## CaMgFe4O6 (C2/m)
DFT-HSE06 results
remark: doubtful: the cell is unstable against strain in DFT
polycrystalline shear modulus in the Voigt-Reuss-Hill approximation: 59.43 GPa
isotropic Young's modulus in the Voigt–Reuss–Hill (VRH) scheme: 158.0 GPa
Poisson's ratio (Hill): 0.329
aggregate compressional wave velocity VP: 6.816 km s⁻¹
aggregate shear-wave velocity VS: 3.440 km s⁻¹
elastic Debye temperature θD: 523.1 K

## Li2GaBSe4 (I-4), on the lattice of Li2GaBS4
DFT-PBEsol results
ε(0): 8.3

## ordered ScSi0.5Ge0.5 (Amm2), +1.12% shear strain between [010] and [001]
DFT-HSE06 results
computed band-gap energy: 0.00 eV

## GaSnSb (P-3m1)
DFT-PBEsol results
remark: without LO-TO splitting
highest Γ-point phonon frequency: 238 cm⁻¹